- *N2H4 → *NH2NH + *H on (CH3)3CN*-precovered Mo(110), 1.7 (CH3)3CN* nm⁻², A = 1.75 nm²: r²SCAN+rVV10//rev-vdW-DF2 (remark: the same calculation in rev-vdW-DF2 missed its lab check on clean surfaces' barriers; the clean surface's cell may differ in width) ETS(covered) − ETS(clean), both relative to the gas phase 0.05 eV
- reaction Ru(acac)2(CO)2* → Ru(CH3C(O)CHC(CH2)O)(acac)(CO)2* + H* on Ru(0001) precovered with 15.7 Si per nm², 1.59 nm² cell, acac: acetylacetonate: RPBE//rev-vdW-DF2 (remark: the search may have missed a lower arrangement of the layer; the barrier may be too low, as DFT didn't follow the whole path; it binds differently on the clean surface; the clean surface's cell may differ in width) ETS(covered) − ETS(clean), both relative to the gas phase 1.10 eV